Computed values

When a scandium substitutional in face-centered cubic cobalt is calculated with RPBE, the local moment on the solute is -0.3 μB and the change in the total moment from the defect is -3.9 μB.